First-principles data

Crystal; Case; Method; Remark; Bond cleavage energy at 0 K [eV]
MoO2Cl2(thf) → MoO2Cl2 + thf in the gas phase; thf: tetrahydrofuran; B2GP-PLYP-D3(BJ)//ωB97X-D3(BJ); not checked against measurements; 0.65
gas-phase dissociation Se(NHMe)(NEtMe) → Se(NHMe) + NEtMe; -; r²SCAN-D4//ωB97X-D3(BJ); not checked against measurements; 1.59
the gas-phase dissociation GaMe3(NCMe) → GaMe3 + MeCN; NCMe: acetonitrile; CCSD(T)//ωB97X-D3(BJ); not checked against measurements; 0.46
gas-phase dissociation Cr(CO)4(CNMe) → Cr(CO)4 + CNMe; CNMe: methyl isocyanide; r²SCAN-D4//ωB97X-D3(BJ); not checked against measurements; 2.03
gas-phase dissociation As(NEt2)2(OH) → As(NEt2)2 + OH; -; PBE0-D3(BJ)//ωB97X-D3(BJ); not checked against measurements; 3.48
gas-phase Cl-atom elimination from LaCl3(thf), leaving LaCl2(thf); thf: tetrahydrofuran; r²SCAN-D4//ωB97X-D3(BJ); not checked against measurements; 5.54
gas-phase dissociation Ti(C5Me5)H3 → Ti(C5Me5)H2 + H; -; B2GP-PLYP-D3(BJ)//ωB97X-D3(BJ); not checked against measurements; 2.51
the gas-phase dissociation VO(OEt)3 → V(OEt)3 + O; -; B2GP-PLYP-D3(BJ)//ωB97X-D3(BJ); not checked against measurements; 7.02
gas-phase dissociation LaCl2(NEt2) → LaCl(NEt2) + Cl; -; B2GP-PLYP-D3(BJ)//ωB97X-D3(BJ); not checked against measurements; 5.33
gas-phase dissociation ScCl2(NEt2) → ScCl2 + NEt2; -; ωB97M-V//ωB97X-D3(BJ); "not checked against measurements; unsure, as CCSD(T) disagrees"; 3.81
gas-phase dissociation NbF5(NMe3) → NbF5 + NMe3; -; r²SCAN-D4//ωB97X-D3(BJ); not checked against measurements; 1.24
gas-phase dissociation Ti(SiMe3)(OMe)3 → Ti(SiMe3)(OMe)2 + OCH3; -; r²SCAN-D4//ωB97X-D3(BJ); not checked against measurements; 4.53
the gas-phase dissociation Co(CO)(NO)(thf) → Co(NO)(thf) + CO; thf: tetrahydrofuran; PBE0-D3(BJ)//ωB97X-D3(BJ); not checked against measurements; 1.57
gas-phase dissociation S(NEt2)2 → S(NEt2) + NEt2; -; B2GP-PLYP-D3(BJ)//ωB97X-D3(BJ); not checked against measurements; 1.91
the gas-phase dissociation Cr(C2H4)(CO)4 → Cr(C2H4)(CO)3 + CO; -; ωB97M-V//ωB97X-D3(BJ); "not checked against measurements; far from the other functionals"; 1.50
gas-phase dissociation AsMe2(NEt2) → AsMe(NEt2) + CH3; -; r²SCAN-D4//ωB97X-D3(BJ); not checked against measurements; 2.31